Calculated properties

Within DFT-r2SCAN, Ca9Sb2As4O2 [I4/m] is found to have a volume of 25.3 Å³ per atom.